| Formula | Space group | System | Functional | Remark | Result |
|---|---|---|---|---|---|
| normal-density amorphous SiO2 generated by bond switching | - | one H2 molecule, most favorable site in one cell, center to nearest glass atom 3.09 Å before insertion, shortest contact after insertion 2.74 Å for H–O | r²SCAN+rVV10 | not checked against measurements; the glass is a bond-switching model | binding energy of the dissolved species in the host (free gas as zero, negative if bound) -0.14 eV; ΔZPE of dissolution 0.05 eV |
| TaC | Fm-3m | N trapped at a vacancy of C, N next to 6 Ta, including the vacancy's formation, N taken from NH3 with release of H2, removed C referred to the pure element | r²SCAN+rVV10 on rescaled r²SCAN geometries | not checked against measurements | dissolution energy neglecting zero-point vibrations 0.08 eV; solution energy with zero-point vibrational energy (ZPVE) evaluated at the r2SCAN level -0.36 eV |
| an extra Co atom in organosilicate glass (SiCOH) with two methyl groups to three Si | - | charge +2, Fermi level at mid-gap, mean over cells' lowest sites | r²SCAN+rVV10 on r²SCAN geometries | not checked against measurements; the glass is a bond-switching model | insertion energy relative to bulk Co 4.34 eV; insertion energy relative to an isolated Co atom -0.55 eV |
| nickel monoaluminide | Pm-3m, no. 221 | Li_Ni, element-rich limits at μi = μi(pure element) or where a vacancy formation energy reaches zero, other compounds neglected | PBEsol on r²SCAN geometries | not checked against measurements | defect formation energy of dissolved Li, Ni-rich chemical potentials, bulk Li reference 0.95 eV; defect formation energy of dissolved Li, Al-rich chemical potentials, bulk Li reference -0.17 eV |